harmonic transition-state theory on rev-vdW-DF2 predicts that the reaction Rh(acac)(cod)* → Rh(CH3C(O)CHC(CH2)O)(cod)* + H* on Rh(100) (acac: acetylacetonate, cod: 1,5-cyclooctadiene) (remark: this method missed its lab check on barriers) has a log10 of the forward rate constant in s⁻¹ at 200 °C of 8.0, a log10 of the forward rate constant in s⁻¹ at 300 °C of 8.7, a log10 of the forward rate constant in s⁻¹ at 400 °C of 9.3 and a log10 of the fraction of gas-phase collisions with the surface that lead to reaction at 300 °C of 0.0.